Ta2Re4Mo (C2/m) / vdW-DF2 / formation energy: -0.12 eV per atom
YCuZnGe2 (I4mm) / DFT (r2SCAN) / formation energy: -0.38 eV per atom
Al$_{6}$PdCa (P4/mmm, No. 123) / DFT-PBEsol / formation energy: -0.38 eV per atom
BiGa$_{2}$Ag$_{3}$Se$_{6}$ (C2/m, No. 12) / vdW-DF (remark: doubtful: it includes the strain energy of another functional's geometry) / formation energy: -0.23 eV per atom